First-principles data

At the PBEsol level, cubic Mg3Mn (Pm-3m) shows a softest optical mode frequency at q = 0 (negative if unstable) of 168.5 cm⁻¹.
At the PBEsol level, rhombohedral Cd5S3Se2 (R-3m) shows a volume per atom of 21 Å^3/atom.